Calculated properties

crystal & system & method & remark & result \\
\hline
surface reaction CH$_2$CHC(C)O* + O* ⟶ CHCHC(C)O* + OH* on the Ru(10$\bar{1}$5) slab & - & rev-vdW-DF2 & not checked against measurements & reaction energy with each species adsorbed separately 0.47 eV \\
AlH3I adsorbed on Al-terminated Al3Ta(110) & - & r²SCAN+rVV10//rev-vdW-DF2 & the same calculation in rev-vdW-DF2 missed its lab check & formation energy relative to Al(s), HI(g) and H$_2$(g) -2.62 eV \\
gas-phase reaction Rh(acac)(cod) → Rh(acac) + cod & acac: acetylacetonate, cod: 1,5-cyclooctadiene & a collision-limit estimate on CCSD(T)//PBE0-D3(BJ) with Lindemann falloff & not checked against measurements; a ground state's spin is unsure & log10 of the upper-bound rate coefficient in s⁻¹ (300 °C, 100 Pa N$_2$ buffer gas) -15.4 \\
adlayer of acac on Al-terminated RuAl(100) & 1.07 nm² cell, acac: acetylacetonate & rev-vdW-DF2 & - & eΦ at an adsorbate coverage of 0.9 per nm² 3.94 eV; average Bader charge per adsorbate at a coverage of 0.9 nm⁻² -2.34 e; eΦ at an adsorbate coverage of 2.8 per nm² 3.03 eV; average Bader charge per adsorbate at a coverage of 2.8 nm⁻² -1.47 e; eΦ at an adsorbate coverage of 3.7 per nm² 2.61 eV; average Bader charge per adsorbate at a coverage of 3.7 nm⁻² -1.49 e \\